Simulation summary

According to r2SCAN+rVV10, the reaction O-H* + MoCl5 → O-MoCl4* + HCl at a full inhibitor layer of acetylacetone (enol) (bound by Hacac + OH* → C5H7O2* + H2O; 3.0 per nm²) on hydroxylated m-ZrO2(-111) with 4.5 bridging OH/nm² (1.33 nm² surface unit cell) (remark: an unconfirmed saddle) has a reacting H-Cl distance at the transition state of 1.41 Å, a reacting Mo-O distance at the transition state of 1.81 Å, a reacting O-H distance at the transition state of 1.39 Å and a reacting Mo-Cl distance at the transition state of 2.64 Å. At the r2SCAN+rVV10 level, the reaction O-H* + MoCl5 → O-MoCl4* + HCl at a full inhibitor layer of acetylacetone (enol) (bound by Hacac + OH* → C5H7O2* + H2O; 3.6 per nm²), less one molecule per cell, on amorphous Al2O3 surface bearing 7.2 OH groups per nm² (1.11 nm² surface unit cell) (remark: one patch of a glass that a learned potential made; the slab has a lower form) shows a reacting H-Cl distance at the transition state of 1.62 Å, a reacting Mo-O distance at the transition state of 1.78 Å, a reacting O-H distance at the transition state of 1.15 Å and a reacting Mo-Cl distance at the transition state of 2.98 Å.